Within GGA-PBEsol, trigonal Sr2CaSe3 (P-3m1) is found to have a B0 of 48 GPa. Within GGA-PBEsol, trigonal SrMg2S3 (P-3m1) is found to have a B0 of 68 GPa.